InGaZnO₄ [P2/m, No. 10], Li–Mg complex (Li_Zn–Mg_Zn), row-ordered Ga/Zn, charge state -1
functional: r²SCAN
Bader charge on a single O atom at 3.4 Å from the defect centre: -1.34 e
average partial charge from Bader analysis of 2 zinc atoms 3.6 Å away from the defect center: 1.32 e

Hf(MeCp)2Me(OMe) adsorbed on amorphous SiO2 with 2.1 OSiMe3 and 2.1 OH per nm², not dissociated, surface concentration 0.69E14 cm-2
functional: r2SCAN+rVV10
remark: one small patch, and a learned potential made the glass; the surface is metastable, as it has a lower form
min. d(H···O), H-bond with surface O-H as the donor: 1.62 Å
largest Δd(Hf-O) on adsorption: 0.074 Å
largest Δd(Hf-C) on adsorption: -0.056 Å
largest Δd(C-O) on adsorption: 0.026 Å

Ti₂ReB₂ [P4/mbm, No. 127], DFT-r2SCAN optimised crystal structure
functional: LAK + Boltzmann transport with a constant mean free path
remark: not checked against measurements
transverse ordinary magnetoresistance Δρ/ρ0 (three-axis mean, B × mean free path = 100 T·nm): 1.3 %
transverse ordinary magnetoresistance Δρ/ρ0 (three-axis mean, B × mean free path = 1000 T·nm): 39 %
three-axis-averaged longitudinal orbital magnetoresistance at Bλ = 100 T·nm: 0.52 %
three-axis-averaged longitudinal orbital magnetoresistance at Bλ = 1000 T·nm: 5.9 %

zincblende GeSi, Li atom occupying a Si lattice site
functional: HSE06
remark: may be too deep; a charge may not be stable; a less sure level
charge-state transition level (0/+1) referenced to the VBM: 0.05 eV
charge-state transition level (0/+1) under the CBM: 1.04 eV

gaseous WMe5, name: pentamethyltungsten
functional: ωB97M-V without VV10//ωB97X-D3(BJ)
remark: not checked against measurements
static isotropic electronic polarizability α_iso: 17.3 Å3

SiCl₄ on the α-Al₂O₃(1-102) facet, hydroxylated with 4.1 terminal and 4.1 bridging OH per nm², not dissociated, surface concentration 0.82E14 cm-2
functional: r2SCAN+rVV10
remark: at best metastable, as a reacted form is lower in r2SCAN+rVV10
shortest adsorbate–surface Cl–Al distance: 2.33 Å
shortest adsorbate–surface Si–O distance: 1.66 Å
d_min(H···Cl) for O-H···Cl hydrogen bonds donated by the surface: 2.25 Å
largest Δd(Si-Cl) on adsorption: 0.353 Å

OH-terminated amorphous HfO₂ (6.7 OH nm⁻²), reaction [C6H5S]* + HfCl4 → Cl* + [C6H5S]HfCl3 at a full inhibitor layer of benzenethiol (bound by PhSH + OH* → C6H5S* + H2O; 4.2 per nm²), 1.19 nm² periodic slab model
functional: ωB97M-V//r2SCAN+rVV10
remark: not checked against measurements; one patch of a glass that a learned potential made; other bonds change too
transition-state energy relative to the separated reactants: -0.08 eV
Ea from the adsorbed state: 0.75 eV
energy of the separated products relative to the separated reactants: 0.25 eV

two-atom system of uncharged C and Ru in free space, lowest electronic state found, head-on collision, vs. center-of-mass energy
functional: scalar-relativistic Hartree-Fock
remark: not checked against measurements
closest-approach distance at 1 eV: 1.331 Å
closest-approach distance at 3 eV: 1.281 Å
closest-approach distance at 10 eV: 1.153 Å
closest-approach distance at 30 eV: 0.996 Å
closest-approach distance at 100 eV: 0.801 Å
closest-approach distance at 300 eV: 0.609 Å

Ta₂C [P-3m1, No. 164], Ni in solid solution, element-rich limits at μi = μi(pure element) or where a vacancy formation energy reaches zero, other compounds neglected
functional: r²SCAN
remark: this method missed its lab check
equilibrium activation energy for diffusion by the Ta vacancy mechanism, relative to its most stable site (Ta-rich limit): 7.87 eV
Q (V_Ta mechanism, equilibrium, C-rich, from the most stable site): 6.77 eV

zincblende SiC, O atom occupying a C lattice site, net charge +2 per defect, number density 1 x 10^20/cm^3, scattering by free charge carriers excluded
functional: r2SCAN + T-matrix and Boltzmann transport
remark: this method missed its lab check on dopants that give free carriers; may not be converged in the phonon mesh
lattice thermal conductivity κL at 300 K in the mass-only approximation for defect scattering: 499 W/m·K

Rh [Fm-3m, No. 225], cleavage fracture on a (111) plane decorated with As_Rh substitutional defects, As areal density 4.0 nm⁻², i.e. 1 per 4 in-plane primitive cells, uncharged cell, interlayer spacing 2.19 Å at the cut
functional: r²SCAN
remark: not checked against measurements
energy per unit cross-sectional area to cleave into two relaxed surfaces: 3.68 J/m^2

Ag [Fm-3m, No. 225], In_Ag–Pd_Ag defect pair, supercell of 108 sites, pair distance 4.12 Å, ideal sites 4.11 Å apart, 4 shared host neighbours
functional: r²SCAN
minimum Pd-Ag distance: 2.88 Å
offset Δr(Pd) from the lattice site: 0.02 Å

intermediate of the gas-phase oxygen transfer CoCp(CO) + N2O → CoOCp(CO) + N2, S = 1, with both the original and the newly formed bonds
functional: ωB97X-D3(BJ)
interatomic distance R(N-O) for the bond cleaved during the reaction: 1.38 Å
N–O Mayer BO (bond cleaved in the reaction): 0.95
d(Co–O) for the bond formed by the reaction: 1.85 Å
bond order (Mayer) of the Co–O bond formed on going from reactants to products: 0.72

bare NiSi (010) substrate (Pnma axes, b < a, c), O atom (bonded to 2 Si and Ni of the surface) of reacted O3 (split into O (on Si) and 2 × O (on Ni and Si)), θ = 0.89 nm⁻²
functional: r2SCAN on r2SCAN+rVV10 geometries
remark: the thin slab distorts; the surface is metastable, as it has a lower form; other products may be lower
O Bader charge (ground state): -1.57 e
Bader charge on O in the core-hole state, including the charge of the hole: -0.98 e
number of electrons gained by the adsorbate on core-hole formation from Bader analysis, which overestimates the charge transfer: 0.45

an adlayer of AlCl on W(110), 1.14 nm² cell
functional: optB88-vdW//rev-vdW-DF2
remark: not checked against measurements
mean adsorption energy per adsorbate at 0.9 per nm² (negative values mean binding): -2.75 eV
mean adsorption energy per adsorbate at 7.0 per nm² (negative values mean binding): -2.98 eV
mean adsorption energy per adsorbate at 8.8 per nm² (negative values mean binding): -2.96 eV
mean adsorption energy per adsorbate at 10.5 per nm² (negative values mean binding): -2.87 eV
mean adsorption energy per adsorbate at 12.3 per nm² (negative values mean binding): -2.41 eV

gaseous Rh(MeCp)(C2H4)2, name: bis(ethylene)(methylcyclopentadienyl)rhodium
functional: ωB97M-V without VV10//ωB97X-D3(BJ)
remark: not checked against measurements
static isotropic electronic polarizability α_iso: 22.1 Å3

gas-phase PH₃⁺ formation via e⁻ + InH₂(PH₃) → InH₂ + PH₃⁺ + 2e⁻
functional: CCSD(T)//ωB97X-D3(BJ)
remark: not checked against measurements
thermochemical reaction threshold ΔE(0 K): 10.13 eV

aqueous oxidation of the Si-Si bond of SiH2-SiH2 in the ring SiH2(SiH2)4 (a cluster model of amorphous silicon) by HO2⁻, 3 extra explicit H2O, [etchant] = 1 M, multistep oxidation, not the lowest path found
functional: r2SCAN-D4/SMD//B3LYP-D4
remark: this method missed its lab check
free energy of activation ΔG_act (25 °C, max. rise from reactants or any prior minimum): 26.3 kJ mol⁻¹

cubic Y₂O₃, interstitial Ru atom, atoms exchanged with reservoirs of the pure elements
functional: HSE06
remark: a lower state may be missing; a hybrid suits this metal reservoir poorly; not checked against measurements
formation energy (EF = Eg/2): 2.74 eV
stable charge state q at midgap EF: 2 e
formation energy at the VBM for charge state +4: -4.99 eV
formation energy at the VBM for charge state +3: -4.47 eV
formation energy at the VBM for charge state +2: -2.91 eV
formation energy at the VBM for charge state +1: 0.72 eV

gas-phase ion-pair formation e⁻ + SiMe(CF3) → Si(CF3)⁺ (rearranged) + CH3⁻ + e⁻
functional: B2GP-PLYP-D3(BJ)//ωB97X-D3(BJ)
remark: not checked against measurements
thermochemical reaction threshold ΔE(0 K): 9.78 eV

cleavage of the Si–N bond of the silicon nitride cluster model Si(NHSiH₃)₂F-NHSiH₃ by NH₃ in aqueous solution, 3 additional explicit H₂O, etchant at 1 mol L⁻¹, associative reaction path
functional: ωB97M-V/C-PCM//B3LYP-D4
remark: this method missed its lab check
G_rel of the reactant complex (RC) at 25 °C, with the infinitely separated reactants set to zero: 29.9 kJ mol⁻¹
free energy of TS1 (Si–O formation with H transfer) relative to the isolated reactants at 25 °C: 64.6 kJ mol⁻¹
Gibbs free energy at 25 °C of adduct intermediate Int1 referenced to the infinitely separated reactants: 29.5 kJ mol⁻¹
ΔG of TS2 vs. separated reactants (H transfer, 25 °C): 45.8 kJ mol⁻¹
relative free energy at 25 °C of the adduct formed as the second intermediate, with the sum of the isolated reactants set to zero: 15.1 kJ mol⁻¹
G_rel of the 3rd TS (Si-N bond-forming step, T = 25 °C, zero at separated reactants): 79.2 kJ mol⁻¹

Pd segregated at the Σ9 (114)[1-10] symmetric tilt grain boundary in bcc Mo, replacing molybdenum 1.3 Å from the grain-boundary plane, one solute atom for every 0.84 nm²
functional: r²SCAN
remark: this method missed its lab check
energy of the segregated solute minus that of the solute on a substitutional site in bulk Mo: -0.81 eV

Pt_Si in Mo₃Si(110) (Si termination, depth 3.2 Å)
functional: r2SCAN+rVV10 on rescaled rev-vdW-DF2 geometries
remark: the same calculation in rev-vdW-DF2 missed its lab check on pure metals
substitutional energy of Pt at the Si site (μ_Pt and μ_Si from the pure solids): 0.85 eV

barium-doped HfO₂ in the polar Pca2_1 phase, Ba on 3.12% of cation sites with compensating V_O on 1.56% of O sites, (001) film, +1% biaxial strain, Hf₃₁BaO₆₃ SQS cell, homogeneous polarization switching with polar and spacer layers interchanged
functional: PBEsol
remark: the same calculation in r2SCAN+rVV10 missed its lab check; real films switch at far lower fields
theoretical intrinsic coercivity from the steepest slope of the polarization-reversal path, forward: 18.5 MV/cm
intrinsic coercive field from max. dE/dP along the path, backward switching: 11.1 MV/cm

isolated slab with 6 metal-atom layers built from bulk ferroelectric Pca21 Hf₀.₅Zr₀.₅O₂ in the (100) orientation, polar axis along c, alternating Hf and Zr planes, 2 NH₃ adsorbed per 26 Å² surface cell on each side
functional: LDA on r2SCAN+rVV10 geometries
remark: not checked against measurements
surface energy σ (mean of both faces, relative to the crystal and free NH3 at 0 K): 0.2 J/m^2
ΔE vs. bulk m-phase (P21/c) and free NH₃ at 0 K: 94.2 meV per cation
parent-crystal ΔE vs. bulk monoclinic (P21/c): 43.3 meV per cation
E_ads per NH₃ on the clean slab (negative if exothermic): -1.297 eV

interstitial O at the asymmetric 52.2° grain boundary (3 -4 0)/(2 -11 10) (Σ75) in CsCl-type RuAl, site ranked 90 of 127 from the most stable by a learned potential, 0.75 solute atoms per nm²
functional: r²SCAN
shortest O–Al interatomic distance: 1.85 Å
O solute Bader net charge: -1.44 e
O solute Voronoi volume: 8.7 Å3

dissociative ionization of gas-phase ZrF₄(AsH₃) by electron impact to give ZrF₃(AsH₃)⁺ + F + 2e⁻
functional: B2GP-PLYP-D3(BJ)//ωB97X-D3(BJ)
remark: not checked against measurements
thermochemical reaction threshold ΔE(0 K): 12.93 eV

bare TiN(100), surface N atom (bonded to 5 Ti, and to Si of the adsorbate; 0.3 Å above the adsorbate-free surface's top heavy atom) beside the adsorbed product of the step SiMe3(NMe2) → SiMe3* + NMe2*, coverage 0.86 per nm²
functional: r2SCAN+rVV10
remark: the product may have lower forms
minimum N–Ti bond length: 2.23 Å
distance from N to its farthest bonded Ti neighbor: 2.43 Å
bond length between surface N and adsorbate Si: 1.75 Å

gaseous [AlMe2I]2
functional: PBE0-D3(BJ)
Al-C bond distance, center to ligand: 1.946 Å
shortest Al–I bond distance between the central atom and a ligand: 2.703 Å
longest center-to-ligand Al-I distance: 2.706 Å
partial charge on the central Al from IAO population analysis: 0.84 e
Bader charge of the central Al atom: 2.25 e
intramolecular distance between the two central atoms: 3.623 Å

Si, interstitial C atom, charge -1, spin 1/2, about Cs symmetry, nucleus: Si with 1 C at 1.76 Å and 2 Si at 2.28 Å, with the most spin
functional: HSE06
N↑ − N↓ in the atom's Voronoi cell: 0.387 electrons
s-orbital spin population in the atom's PAW sphere: 0.016 electrons
l = 1 component of the spin population in the atom's PAW sphere: 0.128 electrons
d contribution to the site's PAW-sphere spin magnetisation: 0.002 electrons

NH3 adsorbed on Al-terminated θ-CuAl2(001)
functional: RPBE//rev-vdW-DF2
remark: the same calculation in rev-vdW-DF2 missed its lab check
surface binding energy of the adsorbate, Eb (negative if bound): -0.58 eV

the gas-phase dissociative ionization e⁻ + GeF(NH2)3 → Ge(NH2)3⁺ + F + 2 e⁻
functional: CCSD(T)//ωB97X-D3(BJ)
remark: not checked against measurements
thermochemical reaction threshold ΔE(0 K): 11.73 eV